1. TaRu₃ (P6₃/mmc): r²SCAN E_form -0.19 eV per atom
2. PuRu₃B₂ (P6/mmm): r²SCAN E_form -0.47 eV per atom
3. Ba₂Pt₄SnAs₃ (P-4m2): r²SCAN E_form -0.80 eV per atom
4. Sc₅SnS₄ (I4/m): r²SCAN E_form -1.76 eV per atom
5. La₆RhIr₂Pd (R3): r²SCAN E_form -0.70 eV per atom
6. MgAu2F12 (C2/c): r²SCAN E_form -1.58 eV per atom
7. Hf₂ON₂ (P2₁/m): r²SCAN E_form -2.37 eV per atom
8. Fr2K4Fe2O5 (C2/m): r2SCAN+U E_form -1.47 eV per atom
9. HgCdSe₂ (Pmn2₁): r2SCAN+rVV10 E_form -0.47 eV per atom
10. CsTlUBr₆ (P-31c): r2SCAN+U E_form -1.61 eV per atom
11. PdPtIn (P21/m): r²SCAN E_form -0.46 eV per atom
12. Pd₂PtBi (Pmma): r²SCAN E_form -0.17 eV per atom
13. LaMgCuGe₂ (I-4m2): r²SCAN E_form -0.57 eV per atom
14. K₃NaPu₂O₉ (P-3m1): r2SCAN+U E_form -2.25 eV per atom
15. Ti₂SnS (R3m): r²SCAN E_form -0.91 eV per atom
16. KTl₂BS₃ (P2₁/m): r2SCAN+rVV10 E_form -0.76 eV per atom